First-principles data

Within DFT-HSE06, BeCdHg3S5 [R3m, no. 160] is found to have a heat of formation of -0.44 eV/atom.
CsRbCa2As2 [P4mm, no. 99] was studied in MACE-MPA-0 (machine-learned potential), where its heat of formation equals -0.86 eV/atom.